When a Ga atom (bonded to 4 O; 2.80 Å from the defect) at interstitial H (charge -1; as a hydroxyl; nearest metals Ga at 2.5 Å, Ga at 2.6 Å, Zn at 2.6 Å, Ga at 2.8 Å and Zn at 2.9 Å) in amorphous InGaZnO4 (cooled at 270 K/ps) is calculated with r2SCAN meta-GGA (remark: such values missed their lab check; a learned potential made the glass; it may ionize in a larger cell; metals trap two of the electrons, and in HSE06 such forms are almost never as stable as charge +1), the ⁷¹Ga quadrupolar coupling constant C_Q is -18.0 MHz and the quadrupolar asymmetry parameter η$_{Q}$ is 0.68.